Computed values

Formula, Space group, Case, Functional, Remark, Result
aluminum nitride (AlN), -, "Si_i defect, charge +4, no free-carrier scattering, 1e20 defects/cm³", r²SCAN + T-matrix and Boltzmann transport, "this method missed its lab check on dopants that give free carriers; the defect's scattering is probably a little low; rough, as an atom is too loosely held to be harmonic", average phonon-defect scattering rate at 2 THz 210 ns⁻¹; average phonon-defect scattering rate at 3 THz 11 ns⁻¹; average phonon-defect scattering rate at 4 THz 140 ns⁻¹; average phonon-defect scattering rate at 6 THz 160 ns⁻¹; average phonon-defect scattering rate at 8 THz 190 ns⁻¹; average phonon-defect scattering rate at 12 THz 290 ns⁻¹
gas-phase reaction SiH(CH3)3 + CH3OH → Si(CH3)3(OCH3) + H2, -, -, ωB97X-D3(BJ), -, "Δ_rS(298 K, 1 bar) -34.3 J/(mol K); ΣZPE(products) − ΣZPE(reactants) -18.4 kJ/mol"
clean (111) surface of silicon in its 2×2 adatom reconstruction, -, "neutral Sn atom on Si's site, 1.54 nm² cell", HSE06-D3(BJ)//r²SCAN+rVV10, r2SCAN+rVV10 missed its lab check, "segregation energy from the sixth atomic layer to an adatom's place (negative if favourable) -1.08 eV; segregation energy from the sixth atomic layer to the top atomic layer (a site that bears an adatom) (negative if favourable) -0.61 eV; segregation energy from the sixth atomic layer to the top atomic layer (a threefold site) (negative if favourable) -0.60 eV; segregation energy from the 6th to the 2nd atomic layer, negative if favorable -0.38 eV; segregation energy from the sixth atomic layer to the third atomic layer, negative if favourable -0.18 eV"
fluorinated monoclinic HfO2(-111) surface (18.3 F/nm²), -, "C atom (bonded to O and 2 C; one of 2 alike) of intact adsorbed acetylacetone (enol), coverage 0.76 per nm²", r²SCAN+rVV10, "the surface is metastable, as it has a lower form; a bond of the surface opens", internuclear distance of the carbon-oxygen bond 1.29 Å; minimum C–C bond length 1.39 Å; maximum C–C bond length 1.49 Å; z − z(top heavy atom of the adsorbate-free surface) 1.9 Å
4H-SiC, P63mc, "interstitial Ti, in its lowest form at each charge", HSE06, the spin is unsure; not checked against measurements, "ΔE^f (q = 0, hydrostatic, ΔV/V_0 = -1.5%) 274 meV; ΔE^f (q = 0, hydrostatic, ΔV/V_0 = +1.5%) -265 meV; formation enthalpy change of the defect in charge state 0 with -2% equibiaxial strain in the (001) plane 953 meV; formation enthalpy change of the defect in charge state 0 with +2% equibiaxial strain in the (001) plane -925 meV; formation enthalpy change of the defect in charge state 0 with uniaxial loading along [100] to -1% strain, preferred orientation 138 meV; formation enthalpy change of the defect in charge state 0 with uniaxial loading along [100] to +1% strain, preferred orientation -246 meV"
"post-reactive complex for TaF5 + Zn(C2H5)2 → Ta(C2H5)F4 + Zn(C2H5)F (ligand exchange, gas phase)", -, singlet, ωB97M-V//ωB97X-D3(BJ), not checked against measurements, enthalpy at 298 K with respect to the infinitely separated reactants -74.5 kJ/mol
Ti(OMe)4 adsorbed on β-Si3N4(0001) with 6.0 NH2 and 6.0 NH per nm², -, "coverage 0.67 per nm², intact", r²SCAN+rVV10, "not checked against measurements; counts from the monomer, though the vapour can be largely dimers", "energy of adsorption, negative when adsorption is favorable -1.00 eV"
tantalum at the Σ7 (21-30)[0001] symmetric tilt grain boundary in hcp ruthenium, -, one solute atom per 0.61 nm², r2SCAN, only its sign was checked against measurements; the host has moments that may be an artifact, "change in Griffith work of interfacial separation per solute atom (Rice-Wang, negative if embrittling), solute at the energetically preferred site on either fracture surface 0.43 eV; areal change in separation energy caused by the solute, for the most favorable site on either fracture surface 0.11 J/m^2"
atomic fluorine adsorbed as a layer on N/Ti-terminated TiN(100), -, 1.07 nm² cell, r²SCAN+rVV10//rev-vdW-DF2, not checked against measurements; the surface itself rearranges, "E_f per adsorbate at 14.9 nm⁻² (average, referenced to F2(g)) -3.83 eV"
amorphous InZnO_x (In/Zn = 1/5), -, "Zn atom (bonded to 5 O; to 4 O without the defect; 3.05 Å from the defect) at an O vacancy (charge +2; the missing O was bonded to 3 In; nearest metals In at 2.1 Å, In at 2.3 Å, In at 2.9 Å, Zn at 2.9 Å and Zn at 3.1 Å)", LAK on r²SCAN geometries, such values missed their lab check; a learned potential made the glass; includes a lasting rearrangement of the glass, ⁶⁷Zn quadrupole coupling constant (C_Q) -23.5 MHz
an O vacancy near the interface of HfO2/SiO2 on Si(001), -, "0.3 Å into the Si from interface 1, the upper (001) face of Si against SiO2, total charge 0, reaction: Si-Si + NH3 → Si-NH2 + H-Si", HSE06, one path at one site in one model; not checked against measurements, "activation energy of the forward reaction 3.88 eV; back-reaction barrier, E_b,rev 1.34 eV; reaction energy ΔE_r (E_FS − E_IS) 2.53 eV"
anatase TiO2 co-doped with 1 Y substituting for Ti and 1 interstitial H per 8 formula units, -, "lowest arrangement found, stress-free, space group P1", r²SCAN+rVV10, not checked against measurements, mean bond distance around Ti 1.940 Å; length of the shortest bond to any titanium atom 1.843 Å; effective CN of Ti atoms 5.7; maximum displacement d_max of Ti from its ideal site 0.27 Å; mean bond distance around Y 2.216 Å; length of the shortest bond to any yttrium atom 2.126 Å